DFT results

r2SCAN+U predicts that Rb2K4Co2O5 (P4_2/mnm, #136) has an average Rb Bader charge of 0.80 e, an average K Bader charge of 0.80 e, an average Co Bader charge of 1.02 e and an average O Bader charge of -1.37 e.
r2SCAN+rVV10 gives TlSrScBr6 (P-31c) an average Tl Bader charge of 0.73 e, an average Sr Bader charge of 1.59 e, an average Sc Bader charge of 1.93 e and an average Br Bader charge of -0.71 e.
r2SCAN predicts that Ba2NbF8 (Cm) has an average Ba Bader charge of 1.74 e, an average Nb Bader charge of 2.73 e and an average F Bader charge of -0.78 e.
r2SCAN predicts that ZrRuGa5 (P4/mmm) has an average Zr Bader charge of 1.37 e, an average Ru Bader charge of -0.96 e and an average Ga Bader charge of -0.08 e.
r2SCAN+U predicts that alpha-cobalt pyrophosphate has an average Co Bader charge of 1.50 e, an average P Bader charge of 3.89 e and an average O Bader charge of -1.54 e.
r2SCAN predicts that La3MoN5 (I4/mcm, #140) has an average La Bader charge of 1.90 e, an average Mo Bader charge of 2.07 e and an average N Bader charge of -1.56 e.
r2SCAN predicts that CuAgIn4 (I4/mcm) has an average Cu Bader charge of -0.32 e, an average Ag Bader charge of -0.37 e and an average In Bader charge of 0.17 e.
r2SCAN gives PbBiVO5 (C2/m) an average Pb Bader charge of 1.48 e, an average Bi Bader charge of 1.99 e, an average V Bader charge of 2.24 e and an average O Bader charge of -1.14 e.